Calculated properties

vacant O site near the boundary between non-crystalline SiO2 and non-crystalline InGaZnO4, 5.5 Å into the amorphous SiO2 from interface 1, total charge +1, reaction: among the atoms of Si-H-Si, a step that breaks O-Si and Si-H and forms In-O, O-H and Si-Si; HSE06 (remark: one path at one site in one model; a more direct path may be much lower; not checked against measurements); forward activation energy: 5.19 eV; barrier height for the reverse reaction: 3.71 eV
a regular Al-O bond near the interface of amorphous Al2O3 on amorphous InGa3Zn2O8, 0.1 Å into the amorphous InGa3Zn2O8 from interface 1, total charge 0, reaction: among the atoms of Al-O + H2, a step that breaks In-O and H-H and forms In-H, Zn-O and O-H; r2SCAN+rVV10 (remark: one path at one site in one model; a more direct path may be much lower; not checked against measurements); forward activation energy: 0.95 eV; barrier height for the reverse reaction: 0.03 eV
an O vacancy near the interface of amorphous HfO2 on amorphous InGaZn4O7, 5.4 Å into the amorphous HfO2 from interface 1, total charge +2, reaction: H in the O vacancy + H on a nearby anion → the vacancy + H2; HSE06 (remark: one path at one site in one model; not checked against measurements); forward activation energy: 1.26 eV; barrier height for the reverse reaction: 0.33 eV; reaction energy (negative = exothermic): 0.92 eV
an O vacancy near the interface of amorphous HfO2 on amorphous SiO2, 1.5 Å into the amorphous SiO2 from interface 1, total charge +1, reaction: H in the O vacancy → the vacancy + H on a nearby anion; r2SCAN (remark: one path at one site in one model; more than one step, with one saddle converged; not checked against measurements); forward activation energy: 2.55 eV; barrier height for the reverse reaction: 0.45 eV
an O vacancy near the interface of amorphous HfO2 on amorphous InGa3Zn2O8, 2.0 Å into the amorphous HfO2 from interface 2, total charge +1, reaction: H in the O vacancy → the vacancy + H on a nearby anion; r2SCAN (remark: one path at one site in one model; may include a change elsewhere in the stack; not checked against measurements); forward activation energy: 2.39 eV
twofold-coordinated N with a dangling bond (bonded to two Si) near the Si2N2O/Si(001) interface, 0.9 Å into the amorphous Si2N2O from interface 1, total charge -1, reaction: N-H + H in a bond of the channel → bare N + H2; r2SCAN (remark: one path at one site in one model; the bonds that change differ from those named; not checked against measurements); forward activation energy: 1.46 eV; barrier height for the reverse reaction: 0.88 eV; reaction energy (negative = exothermic): 0.58 eV
•Ge≡Ge3 defect near the GeO2/Ge(001) interface, 1.5 Å into the Ge from interface 2, total charge 0, reaction: Ge• + HF → Ge-F + H; r2SCAN+rVV10 (remark: one path at one site in one model; the released atom ends up bonded, not free; more than one step, with one saddle converged; the reactants have a lower arrangement; not checked against measurements); forward activation energy: 1.16 eV
regular In–O bond near the amorphous Al2O3/bixbyite In2O3(001) heterojunction, 0.3 Å into the amorphous Al2O3 from interface 1, total charge 0, reaction: In-O + H2 → In-H + H-O; HISS (remark: one path at one site in one model; the bonds that change differ from those named; not checked against measurements); forward activation energy: 0.31 eV
Si_3≡Si• near SiO2 on Si0.75Ge0.25(001) strained to the Si lattice, 0.8 Å into the Si0.75Ge0.25 from interface 2, total charge -1, reaction: Si-H → H in one of that atom's back bonds; HISS (remark: one path at one site in one model; a carrier stays in the bands, so the reacting atoms have another charge; the same calculation in HSE06 missed its lab check); forward activation energy: 1.90 eV; barrier height for the reverse reaction: 0.37 eV; reaction energy (negative = exothermic): 1.53 eV
a regular Al-O bond near the interface of amorphous Al2O3 on amorphous In3GaZn2O8, 0.0 Å into the amorphous Al2O3 from interface 1, total charge 0, reaction: among the atoms of Al-O + H2, a step that breaks In-O, In-O, Zn-O, O-Al, O-Al, Al-O and H-H and forms Ga-H, Ga-O, In-H, Zn-O, Zn-O, O-Al, O-H and Al-O; r2SCAN (remark: one path at one site in one model; a more direct path may be much lower; may include a change elsewhere in the stack; not checked against measurements); forward activation energy: 2.56 eV; barrier height for the reverse reaction: 2.18 eV
near-interface C dangling bond with three Si back-bonds at SiO2 on both polar faces of 4H-SiC, in model 3, 0.7 Å into the 4H-SiC from interface 2, the C face, (000-1), of 4H-SiC against SiO2, total charge 0, reaction: C• + H2 → C-H + H; r2SCAN+rVV10 (remark: one path at one site in one model; the same calculation in HSE06 missed its lab check); forward activation energy: 0.29 eV; barrier height for the reverse reaction: 0.18 eV; reaction energy (negative = exothermic): 0.12 eV
O vacancy near the interface of HfO2/SiO2 on Si(001), 1.1 Å into the amorphous HfO2 from interface 2, the first interface of SiO2 with HfO2, total charge 0, reaction: the O vacancy + H2 → 2 H on its cations; HISS (remark: one path at one site in one model; the start was held apart, and is no minimum; the H2 is bound to the site; a doubtful saddle; no saddle lies above both ends; not checked against measurements); forward activation energy: 0.00 eV
N dangling bond bonded to two Si, close to the interface of Si3N4 on polar Al0.25Ga0.75N faces, 1.8 Å into the amorphous Si3N4 from interface 2, the N face, (000-1), of Al0.25Ga0.75N against Si3N4, total charge 0, reaction: among the atoms of N• + H2, a step that breaks N-H and N-H and forms N-Si, N-H and Si-H; HSE06 (remark: one path at one site in one model; a more direct path may be much lower; the dangling bond's spin starts on another atom; more than one step, with one saddle converged; not checked against measurements); forward activation energy: 2.22 eV
•Si≡Si3 defect near the SiO2/Si(001) interface in model 3, 0.8 Å into the Si from interface 2, total charge 0, reaction: Si• + H2 → Si-H + H; RPBE (remark: one path at one site in one model; a doubtful saddle; no saddle lies above both ends; the same calculation in HSE06 missed its lab check); forward activation energy: 1.22 eV
•Si≡Si3 defect near the Al2O3/Si(001) interface, 0.5 Å into the Si from interface 2, the lower (001) face of Si against Al2O3, total charge +1, reaction: Si-H + H in a bond of the channel → bare Si + H2; HSE06 (remark: one path at one site in one model; this method missed its lab check); forward activation energy: 0.84 eV; barrier height for the reverse reaction: 0.52 eV; reaction energy (negative = exothermic): 0.32 eV
regular Hf-O bond near the interface of amorphous HfO2 on monolayer WS2, 2.2 Å into the amorphous HfO2 from interface 1, total charge 0, reaction: Hf-O + H2 → Hf-H + H-O; HSE06+D3(BJ) (remark: one path at one site in one model; not checked against measurements); forward activation energy: 0.65 eV; barrier height for the reverse reaction: 0.23 eV; reaction energy (negative = exothermic): 0.42 eV
regular O atom near the a-HfO2/a-In3GaZn2O8 interface, 0.7 Å into the amorphous In3GaZn2O8 from interface 2, total charge +1, reaction: O-H → H on another O, sought towards the channel's middle; HSE06 (remark: one path at one site in one model; not checked against measurements); forward activation energy: 0.26 eV
twofold-coordinated N with a dangling bond (bonded to two Si) near the Si3N4/Si(001) interface, 3.3 Å into the amorphous Si3N4 from interface 1, total charge 0, reaction: N-H + H′2 → N-H′ + HH′; r2SCAN+rVV10 (remark: one path at one site in one model; not checked against measurements); forward activation energy: 2.89 eV; barrier height for the reverse reaction: 3.19 eV; reaction energy (negative = exothermic): -0.31 eV
(001) silicon with a Si4O5N2 overlayer, Si dangling bond (backed by three Si, a model of the Pb1 centre) near the interface, 1.0 Å into the Si from interface 2, total charge +1, reaction: Si-H + H on an anion → bare Si + H2; HISS (remark: one path at one site in one model; the H2 is bound to the site; the same calculation in HSE06 missed its lab check); forward activation energy: 0.62 eV; barrier height for the reverse reaction: 0.12 eV; reaction energy (negative = exothermic): 0.50 eV
near-interface N dangling bond back-bonded to three Ga atoms in Al2O3/GaN(0001), 1.1 Å into the GaN from interface 2, the N face, (000-1), of GaN against Al2O3, total charge 0, reaction: among the atoms of N• + H2, a step that breaks N-H and forms N-H; HISS (remark: one path at one site in one model; a more direct path may be much lower; the dangling bond's spin starts on another atom; not checked against measurements); forward activation energy: 0.56 eV; barrier height for the reverse reaction: 0.56 eV
ordinary Al–O bond in the vicinity of the interface of amorphous HfO2 on amorphous Al2O3, 0.3 Å into the amorphous Al2O3 from interface 2, total charge 0, reaction: Al-O + H2O → Al-OH + H-O; r2SCAN+rVV10 (remark: one path at one site in one model; not checked against measurements); forward activation energy: 0.91 eV; barrier height for the reverse reaction: 0.08 eV; reaction energy (negative = exothermic): 0.83 eV
vacant O site near the boundary between non-crystalline ZrO2 and non-crystalline SiO2, 0.3 Å into the amorphous ZrO2 from interface 1, total charge 0, reaction: the O vacancy + H2 → 2 H on its cations; r2SCAN+rVV10 (remark: one path at one site in one model; the H2 is bound to the site; may include a change elsewhere in the stack; the reactants have a lower arrangement; not checked against measurements); forward activation energy: 0.12 eV; reaction energy (negative = exothermic): -1.16 eV
regular Si-O bond near the interface of SiO2 on the polar faces of Al0.25Ga0.75N, 1.6 Å into the amorphous SiO2 from interface 1, the metal face, (0001), of Al0.25Ga0.75N against SiO2, total charge 0, reaction: Si-O + H2 → Si-H + H-O; HISS (remark: one path at one site in one model; may include a change elsewhere in the stack; not checked against measurements); forward activation energy: 1.24 eV; barrier height for the reverse reaction: 1.63 eV; reaction energy (negative = exothermic): -0.39 eV
AsGaIn≡As• defect near the interface of Al2O3 on As-ended In0.5Ga0.5As(001), 1.3 Å into the In0.5Ga0.5As from interface 1, the upper As-terminated (001) face of In0.5Ga0.5As against Al2O3, total charge 0, reaction: As-H + H′2 → As-H′ + HH′; HSE06 (remark: one path at one site in one model; not checked against measurements); forward activation energy: 2.28 eV; barrier height for the reverse reaction: 1.75 eV; reaction energy (negative = exothermic): 0.53 eV
threefold-coordinated N with a dangling bond (bonded to three Ga) near SiO2/GaN interfaces on polar GaN faces, 0.9 Å into the GaN from interface 2, the N face, (000-1), of GaN against SiO2, total charge +1, reaction: N-H + H on an anion → bare N + H2; HSE06 (remark: one path at one site in one model; more than one step, with one saddle converged; the reactants have a lower arrangement; a lower spin state wasn't relaxed; not checked against measurements); forward activation energy: 5.65 eV
vacant O site near the boundary between non-crystalline HfO2 and non-crystalline In2O3, 0.6 Å into the amorphous In2O3 from interface 1, total charge +2, reaction: H in the O vacancy + H on a nearby anion → the vacancy + H2; HISS (remark: one path at one site in one model; the reactants have a lower arrangement; not checked against measurements); forward activation energy: 0.87 eV; reaction energy (negative = exothermic): 0.55 eV
threefold-coordinated N with a dangling bond (bonded to three Ga) near Si3N4/GaN interfaces on polar GaN faces, 0.9 Å into the GaN from interface 2, the N face, (000-1), of GaN against Si3N4, total charge 0, reaction: N-H + H′2 → N-H′ + HH′; r2SCAN (remark: one path at one site in one model; not checked against measurements); forward activation energy: 2.13 eV; barrier height for the reverse reaction: 1.42 eV; reaction energy (negative = exothermic): 0.71 eV
an O vacancy near the interface of amorphous Al2O3 on amorphous InGaZnO4, 0.2 Å into the amorphous InGaZnO4 from interface 1, total charge +2, reaction: H in the O vacancy + H on a nearby anion → the vacancy + H2; HISS (remark: one path at one site in one model; not checked against measurements); forward activation energy: 1.69 eV; barrier height for the reverse reaction: 0.85 eV; reaction energy (negative = exothermic): 0.84 eV
an O vacancy near the interface of amorphous Al2O3 on ZnO(11-20), 0.5 Å into the ZnO from interface 1, total charge +1, reaction: H in the O vacancy → the vacancy + H on a nearby anion; r2SCAN (remark: one path at one site in one model; not checked against measurements); forward activation energy: 1.69 eV; barrier height for the reverse reaction: 0.64 eV; reaction energy (negative = exothermic): 1.05 eV
Si dangling bond back-bonded to three C atoms near the Al2O3/4H-SiC(0001) interface, 0.9 Å into the 4H-SiC from interface 1, the Si face, (0001), of 4H-SiC against Al2O3, total charge 0, reaction: Si• + H2 → Si-H + H; r2SCAN+rVV10 (remark: one path at one site in one model; a doubtful saddle; no saddle lies above both ends; the H2 is bound to the site; the same calculation in HSE06 missed its lab check); forward activation energy: 0.23 eV
a Si dangling bond (backed by two Ge and one O) near the interface of HfO2/SiO2 on Si0.75Ge0.25(001) strained to Si, 0.4 Å into the Si0.75Ge0.25 from interface 4, the lower (001) face of Si0.75Ge0.25 against SiO2, total charge 0, reaction: Si-H + H′2 → Si-H′ + HH′; r2SCAN+rVV10 (remark: one path at one site in one model; the reactants have a lower arrangement; the same calculation in HSE06 missed its lab check); forward activation energy: 1.66 eV; reaction energy (negative = exothermic): -0.69 eV
a Si dangling bond (backed by three Si) near the interface of HfO2 on Si(001), 0.7 Å into the Si from interface 2, the lower (001) face of Si against HfO2, total charge 0, reaction: Si• + NH3 → Si-NH2 + H; LC-ωPBE (remark: one path at one site in one model; the released atom ends up bonded, not free; more than one step, with one saddle converged; not checked against measurements); forward activation energy: 1.07 eV; barrier height for the reverse reaction: 1.13 eV